Simulation summary

C19H14F2O5 (P-1) by r2SCAN+rVV10 -> mean Bader charge on carbon atoms 0.32 e, mean Bader charge on hydrogen atoms 0.07 e, mean Bader charge on oxygen atoms -1.15 e, mean Bader charge on fluorine atoms -0.66 e
CaCoRuSi2 (I-4m2) by r2SCAN meta-GGA -> elastic stiffness constant C11 234 GPa, elastic stiffness constant C12 91.0 GPa, elastic stiffness constant C13 75.4 GPa, elastic stiffness constant C33 162 GPa, elastic stiffness constant C44 75.2 GPa, elastic stiffness constant C66 110 GPa
Cr2ZrSe4 (C2/m) by r2SCAN meta-GGA -> per-atom electron population of the occupied Cr(3d) states 4.8, band center ε_3d − EF of occupied Cr states -2.65 eV, per-atom electron population of the occupied Zr(4d) states 2.9, per-atom electron population of the occupied Se(4p) states 4.6, band center ε_4p − EF of occupied Se states -4.00 eV
YAu6Al (C2/m) by r2SCAN meta-GGA -> worst-axis resistivity scaling figure of merit ρ0 × λ 21.5 ×10⁻¹⁶ Ω m²
BaFe2(SeO3)4 (P2/c) by r2SCAN+U -> effective mass of electrons at an angle of 5° to the crystallographic a axis 23 m0, effective electron mass at 5° to the ab-plane normal 44 m0
Na3Mn3CrS8 (R-3m) by HSE06 hybrid DFT -> calculated energy gap for one spin direction 2.69 eV
C10H7CuN7O (P-1) by r2SCAN+rVV10 -> mean Bader charge on copper atoms 1.26 e, mean Bader charge on carbon atoms 0.87 e, mean Bader charge on oxygen atoms -1.15 e, mean Bader charge on nitrogen atoms -1.42 e, mean Bader charge on hydrogen atoms 0.17 e
pekovite (SrSi2B2O8) by r2SCAN meta-GGA -> electron DOS effective mass 0.53 m0, conduction band effective density of states Nc at room temperature 9.6e+18 per cm³, energy separation to the next conduction band 1.25 eV, hole effective mass mp* 18 m0, DOS effective mass m*_DOS (holes) 20 m0, valence band effective density of states Nv at room temperature 2.3e+21 per cm³
Mn4CrO8 (C2/m) by HSE06 hybrid DFT -> calculated min. direct gap 2.46 eV
WNi3Rh4 (Pmma) by r2SCAN meta-GGA -> Drude plasma frequency 3.58 eV, square root of the mean-square Fermi velocity 2.50 ×10⁵ m/s, figure of merit ρ0λ 10.7 ×10⁻¹⁶ Ω m², lowest plasma frequency ωp 3.27 eV, maximum plasma energy ħω_p 3.97 eV, figure of merit ρλ along the optimal transport axis 9.18 ×10⁻¹⁶ Ω m²
PdRhTe6 (R-3) by r2SCAN+rVV10 -> closest Rh–Te contact distance 2.64 Å, closest Pd–Te contact distance 2.70 Å
CaMgAl3 (I-4m2) by r2SCAN meta-GGA -> electronic DOS at the Fermi energy 0.23 per eV per atom
HfGeTe4 (Cmc21) by r2SCAN+rVV10 -> main component Vzz of the EFG tensor at Hf -8.28 ×10²¹ V/m², quadrupole asymmetry parameter for hafnium 0.13, magnitude of the Hf quadrupole coupling constant 675 MHz, highest NQR transition frequency for Hf 144 MHz, main component Vzz of the EFG tensor at Ge -12.1 ×10²¹ V/m², quadrupole asymmetry parameter for germanium 0.27
MgHgTe2 (C2/c) by r2SCAN+rVV10 -> electron effective mass m* 0.45 m0
Sc2NiAl (Pmm2) by r2SCAN meta-GGA -> closest Sc–Ni contact distance 2.63 Å, closest Sc–Al contact distance 2.79 Å
Ir2AuB2 (I4/mmm) by r2SCAN meta-GGA -> electronic DOS at the Fermi energy 0.25 per eV per atom